Computed values

bixbyite In2O3 [Ia-3], vacancy of O, charge +1, spin 1/2, about C1 symmetry, nucleus: In with 6 O at 2.12 to 2.23 Å, 6.75 Å from the atom with the most spin | PBEsol on HSE06 geometries (remark: probably depends on the cell's size; the isotropic part lacks core polarization) | isotropic ¹¹⁵In hyperfine coupling a 166 MHz | axial ¹¹⁵In hyperfine coupling b (A∥ = a + 2b) 0.61 MHz